Calculated properties

| Formula | Space group | System | Theory | Result |
|---|---|---|---|---|
| Ba10CaLa | I4/mmm | under biaxial strain of -2% in the (100) plane | PBEsol | lowest optical phonon at the zone centre (negative if imaginary) 23.30 cm⁻¹ |
| Ba4N2HI | R-3m | - | PBE0+SOC | lowest optical phonon at the zone centre (negative if imaginary) 24.72 cm⁻¹ |
| Mo2IrCuAl2 | F222 | - | PBEsol | lowest optical phonon at the zone centre (negative if imaginary) 104.3 cm⁻¹; electron-phonon coupling constant λ 0.407; electrons' mean free path at 300 K 5.026 nm |
| Ga2S2Te | I41md | -1.5% uniaxial strain along [100] | r2SCAN | lowest optical phonon at the zone centre (negative if imaginary) 53.91 cm⁻¹; mean electronic relative permittivity 5.883; long-wavelength refractive index (mean over directions) 2.426 |